First-principles data

1. the gas-phase reaction Si(CH3)2(N(CH3)2)2 + Si(CH3)(OSiH3)3 → Si(CH3)3(N(CH3)2) + Si(OSiH3)3(N(CH3)2), second reactant: a molecular model of a methyl; surface modeled: a low-k organosilicate: transition-state theory with Eckart tunneling on ωB97M-V//ωB97X-D3(BJ) (remark: not checked against measurements) log10 of the reaction efficiency k/k_coll at 100 °C in the high-pressure limit -41.2, log10 of the reaction efficiency k/k_coll at 200 °C in the high-pressure limit -34.4, log10 of the reaction efficiency k/k_coll at 300 °C in the high-pressure limit -30.0, log10 of the reaction efficiency k/k_coll at 400 °C in the high-pressure limit -26.8
2. bare AlN(101̄0) following chlorine adsorption, 13.0 × 10¹⁴ cm⁻² Cl added, removal of one surface atom as AlCl3(g), in-plane supercell area: 0.93 nm2: r²SCAN+rVV10 (remark: not checked against measurements; a rebuilt layer, which a real surface needn't reach; an upper bound) removal energy at the easiest site found, with any ligands taken from the surface 1.05 eV
3. gas-phase DI channel e⁻ + WBr₅ → 2e⁻ + WBr₄⁺ + Br: B2GP-PLYP-D3(BJ)//ωB97X-D3(BJ) (remark: not checked against measurements) thermochemical threshold E_th(0 K) 9.87 eV
4. initially bare Cu(111), after adsorbing 13.7 Br per nm², reaction 1/2 Br2(g) → Br(surface), 0.66 nm² cell: rev-vdW-DF2//r²SCAN+rVV10 (remark: r2SCAN+rVV10 missed its lab check; a rebuilt layer, which a real surface needn't reach) average ΔE of reaction over the coverage range from zero to the present coverage -1.15 eV, incremental reaction energy, averaged from 9.1 per nm² up to this coverage -0.84 eV
5. thermal ALD of NiSi2 on Si-terminated NiSi2(111) from Ni(PF3)4, then SiH3CH3, doses: 10 Pa for 2 s then 100 Pa for 10 s, with 5 s purges: a mean-field microkinetic model on rev-vdW-DF2 (worse than guessing on published processes) (remark: this model missed its lab check; saturation is unsure, as dense layers rebuild the surface; no growth of NiSi2; that may be false, as this functional puts deposition too far uphill; not yet steady) net Ni loading per cycle at T = 100 °C 0.00 atoms/nm², net Si loading per cycle at T = 100 °C 0.00 atoms/nm²
6. a-Si₂N₂O (NH₂: 1.7 nm⁻², OH: 3.4 nm⁻², NH: 3.4 nm⁻²), reaction O-H* + BCl3 → O-BCl2* + HCl, surface cell area 1.18 nm², p = 10 Pa: transition-state theory on optB88-vdW//r²SCAN+rVV10 (remark: r2SCAN+rVV10 missed its lab check on sticking probabilities; a lower path may exist; a proton moves first, over the path's highest saddle; includes a surface proton's move; its edge-sharing tetrahedra may be unusually reactive; one patch of a glass that a learned potential made; the slab has a lower form) activation energy for reaction out of the adsorbed state from the Arrhenius equation at 250 °C 0.21 eV, lg(k/s⁻¹) for the reaction starting from the adsorbed state, 250 °C 11.3
7. the reaction CH2C(CH2)NH* → CH2C(CH2)N* + H* on Al-terminated θ-CuAl2(001): harmonic transition-state theory on optB88-vdW//rev-vdW-DF2 (remark: the same calculation in rev-vdW-DF2 missed its lab check on barriers; the surface itself rearranges) log10 k_f(200 °C) in s⁻¹ 0.2, log10 k_f(300 °C) in s⁻¹ 2.5, log10 k_f(400 °C) in s⁻¹ 4.1, base-10 logarithm of the per-site reverse rate constant in s⁻¹ at 300 °C and unit coverages -0.4
8. Cl-passivated Si(001)-(2×1) with one Ge atom immediately below the reaction site, reaction H2(g) + Cl* → H* + HCl(g) (exchange with a surface group; the two bonds swap partners) at a surface Si atom, 2.36 nm² simulation cell: transition-state theory on ωB97M-V//r²SCAN+rVV10 with a CCSD(T) cluster correction (remark: not checked against measurements) log10 of the reaction rate per free site in s⁻¹ from the gas at 1 Torr and 400 °C -12.1, log10 of the reaction rate per free site in s⁻¹ from the gas at 1 Torr and 600 °C -8.3, log10 of the reaction rate per free site in s⁻¹ from the gas at 1 Torr and 800 °C -6.0, log10 of the reaction rate per free site in s⁻¹ from the gas at 1 Torr and 1000 °C -4.3
9. MeCHO adsorbed on amorphous SiO2 with 4.1 Si-CH3 per nm², molecularly adsorbed at 0.69 per nm²: ωB97M-V//r²SCAN+rVV10 (remark: not checked against measurements; one small patch, and a learned potential made the glass; at best metastable, as a reacted form is lower in r2SCAN+rVV10) E_ad (negative values indicate attraction to the surface) -0.51 eV
10. OZn, hydrogen–sodium complex (Hᵢ–Na_Zn), charge 0, Cs symmetry, local vibrational mode: the 3rd highest of 4, a bend or wag of H across its bond to O: RPBE at r²SCAN's lattice ν_harm 819 cm-1
11. (110) surface of molybdenum with a 2×1 superstructure of oxygen in threefold hollows at half-monolayer coverage, O atom (bonded to Mo, and to 3 Mo of the surface) of intact adsorbed MoO2Cl2, adsorbate coverage of 0.89 per nm²: RPBE ΔSCF on r²SCAN+rVV10 geometries (remark: not checked against measurements; partly dissociated, with a bond stretched by over 18%) O 1s core-electron binding energy shift (ΔCEBE) relative to O bound to Mo in an isolated MoO₂Cl₂ molecule once the adsorbate-free substrate's work function is added -2.58 eV
12. amorphous Al2O3 with 7.2 OH per nm², tetrakis(tert-butoxo)hafnium adsorbed, 2.22 nm² cell, gas at 10 Pa: transition-state theory on rev-vdW-DF2//r²SCAN+rVV10 (remark: not checked against measurements; includes a surface proton's move; one patch of a glass that a learned potential made; the slab has a lower form) log10(θ) at adsorption-desorption equilibrium for the intact molecule, 250 °C, reactions ignored -5.3
13. slab model of the tetragonal ZrO₂ (001) surface (P42/nmc, free-standing, 6 cation layers), indexing cell 3.6 Å × 3.6 Å × 5.2 Å, H₂O uptake of 4 per 26 Å² per side: r²SCAN+rVV10 (remark: not checked against measurements; it may have no barrier to the lower form; only metastable) (d_1,2 − d_bulk)/d_bulk for cation planes numbered from the surface (mean over both sides of the slab) -0.3 %, (d_2,3 − d_bulk)/d_bulk for cation planes numbered from the surface (mean over both sides of the slab) -0.1 %, (d_3,4 − d_bulk)/d_bulk for cation planes numbered from the surface (mean over both sides of the slab) -0.1 %
14. the reaction CH3CHCH2* → CH3CHCH* + H* on Si-terminated TaSi2(10-12): RPBE//rev-vdW-DF2 forward activation barrier from the adsorbed reactant 0.75 eV, transition-state energy referenced to the vapor-phase reactant 0.60 eV
15. low-density amorphous structure of InGaZnO₄ at 5.24 grams per cubic centimetre, O atom (bonded to 2 In and 1 Zn; 1.68 Å from the defect) at interstitial H (charge +1; as a hydroxyl; nearest metals Ga at 2.5 Å, Zn at 2.5 Å, Zn at 2.9 Å, In at 3.1 Å and In at 3.4 Å): r²SCAN (remark: not checked against measurements; a learned potential made the glass; without the cell's charged background, about 0.2 eV higher per unit of positive charge; with the core hole its sign may differ) ΔE_B(O 1s, initial state) with respect to the pristine-film O average -0.47 eV, change in the atom's initial-state O 1s binding energy on introducing the defect 0.29 eV
16. a-InGaZnO (In:Ga:Zn = 10:1:1), O atom (bonded to 4 In; 2.26 Å from the defect) at an O vacancy holding two H (charge +2; as one H on metal and a hydroxyl; the missing O was bonded to 4 In; nearest metals In at 2.1 Å, In at 2.2 Å, In at 2.3 Å, In at 2.3 Å and In at 3.4 Å): r²SCAN (remark: such values missed their lab check; a learned potential made the glass) C_Q (e²qQ/h) of ¹⁷O 2.71 MHz, asymmetry parameter η of the electric field gradient tensor 0.66